Sc3Sb2Se (C2/m, no. 12), (131) facet by r2SCAN → surface energy 0.51 J/m^2
Hf2IrN2 (I4/mmm, no. 139), (107) facet by PBEsol → surface energy 2.33 J/m^2
Ba4BiS2 (Cmcm, no. 63), (001) facet by r²SCAN+rVV10 → surface energy 0.58 J/m^2
SrGaSnH (P3m1), (01-12) surface by r²SCAN+rVV10 (remark: may be polar) → surface energy 0.91 J/m^2
Ti15TcS32 (Cm, no. 8), (110) facet by r2SCAN → surface energy 0.45 J/m^2
Li3NiGa (R3m), (0001) surface, no spin by r2SCAN → surface energy 0.61 J/m^2
Y2Pt3In5 (Cmc21, no. 36), (111) facet by r2SCAN → surface energy 1.16 J/m^2
NaLiAs2S4 (P1, no. 1), (021) facet by r2SCAN → surface energy 0.19 J/m^2
I3Br (P-1, no. 2), (100) facet by r²SCAN+rVV10 → surface energy 0.13 J/m^2
Eu2Y (I4/mmm, no. 139), (001) facet by r²SCAN+rVV10 → surface energy 0.62 J/m^2
W7Mo24Ge (Fm-3m, no. 225), (210) facet by r2SCAN → surface energy 3.35 J/m^2
In3Te2 (R-3m, no. 166), (0001) facet by r2SCAN → surface energy 0.24 J/m^2
Zr3C (R-3m, no. 166), (10-14) facet by r2SCAN → surface energy 1.70 J/m^2
ilmenite-type magnesium metagermanate (R-3, no. 148), (10-14) facet by r2SCAN → surface energy 1.39 J/m^2
MoRh2 (Pnma, no. 62), (103) facet by r2SCAN → surface energy 2.74 J/m^2
ScAu2In (Fm-3m), (211) surface by r2SCAN → surface energy 1.12 J/m^2
Ag2NiF4 (P21/c), (010) surface by r2SCAN → surface energy 0.57 J/m^2
SrCaPb (Pnma, no. 62), (102) facet by r2SCAN → surface energy 0.69 J/m^2
Ti2Ta3Mo4 (I4/mmm), (110) surface by LDA → surface energy 2.68 J/m^2
AuSc16Mo7O48 (Fmmm), (010) surface by r2SCAN → surface energy 0.90 J/m^2
KNaTeO3 (P-3, no. 147), (11-20) facet by r2SCAN → surface energy 0.30 J/m^2
Sr16Rh8Ta7PO48 (I4/m, no. 87), (001) facet by r2SCAN → surface energy 1.32 J/m^2
Co7Pt (Fm-3m, no. 225), (110) facet by r2SCAN → surface energy 2.39 J/m^2
In3GaP4 (I-42m), (110) surface by r2SCAN → surface energy 0.75 J/m^2